Calculated properties

Cu3Au-type Cu3Pd was studied in r2SCAN+rVV10 (remark: doubtful), where its average band velocity magnitude at EF equals 6.735 10⁵ m/s. ω-Ta (P6/mmm) was studied in r2SCAN meta-GGA, where its average band velocity magnitude at EF equals 4.821 10⁵ m/s.